Calculated properties

1. orthorhombic Ta2W2CN3 [Cmm2], neutral missing C atom (v_C), simulation box of 32 atoms: r²SCAN density of states within about 0.4 eV of the Fermi energy 0.289 states/eV per atom